When monoclinic ordered K0.5Na0.5VWO6 [Pc] is calculated with r2SCAN meta-GGA, the magnetization M is 0.00 μB/atom. We ran r2SCAN meta-GGA on trigonal Sc3BN [P-3m1] (remark: the magnetic order is undecided) and found that its magnetization M is 0.15 μB/atom. We ran HSE06+D3 on LuScO3 [R-3] and found that its magnetization M is 0.00 μB/atom. We ran r2SCAN meta-GGA on orthorhombic YTaB4 [Pbam] and found that its magnetization M is 0.00 μB/atom. We ran r2SCAN meta-GGA on Y4C5 [Pbam] and found that its magnetization M is 0.00 μB/atom. We ran r²SCAN+rVV10 on tetragonal HgCdGa [I4mm] and found that its magnetization M is 0.00 μB/atom. We ran r2SCAN meta-GGA on Sc2WN4 [Fd-3m] and found that its magnetization M is 0.00 μB/atom. We ran r2SCAN meta-GGA on orthorhombic LaBiO2Te [Cmcm] and found that its magnetization M is 0.00 μB/atom. When monoclinic SrPbTi2S6 [P2_1/m] is calculated with r2SCAN meta-GGA, the magnetization M is 0.00 μB/atom. We ran HSE06 hybrid DFT on rhombohedral ordered TlTa0.5Nb0.5O3 [R3] and found that its magnetization M is 0.00 μB/atom. When monoclinic Ba3Tb4O9 [P2_1] is calculated with r2SCAN meta-GGA (remark: 4f moments left out), the magnetization M is 0.00 μB/atom. When LiCaSbSiO6 [P42/n] is calculated with r2SCAN meta-GGA, the magnetization M is 0.00 μB/atom. When monoclinic Co4Mn5O10 [Cc] is calculated with r²SCAN+U, the magnetization M is 0.11 μB/atom. We ran r2SCAN meta-GGA on rhombohedral Fe3O2(O2)3 [R-3m] (remark: the magnetic order is undecided) and found that its magnetization M is 0.50 μB/atom. We ran r²SCAN+D4 on trigonal Th2CH2 [P-3m1] and found that its magnetization M is 0.00 μB/atom. We ran r²SCAN+U on tetragonal Nb2MoO3 [P4/mmm] and found that its magnetization M is 0.00 μB/atom. We ran r2SCAN meta-GGA on rhombohedral Na3Au2 [R-3c] and found that its magnetization M is 0.00 μB/atom. When monoclinic Cu3VO4 [Cm] is calculated with r²SCAN+U, the magnetization M is 0.00 μB/atom. When orthorhombic MgSc2Zr2N5 [Immm] is calculated with r2SCAN meta-GGA, the magnetization M is 0.00 μB/atom. We ran HSE06 hybrid DFT on tetragonal LiZnAlSb2 [P-4m2] and found that its magnetization M is 0.00 μB/atom. When CdTe [Pa-3] is calculated with r²SCAN+rVV10, the magnetization M is 0.00 μB/atom. We ran r2SCAN meta-GGA on trigonal Nb2B2C [P-3m1] and found that its magnetization M is 0.00 μB/atom. We ran r²SCAN+rVV10 on Y4Ta19Bi4Sb6O4 [P1] and found that its magnetization M is 0.00 μB/atom. When Al4CON2 [I-42m] is calculated with r2SCAN meta-GGA, the magnetization M is 0.00 μB/atom.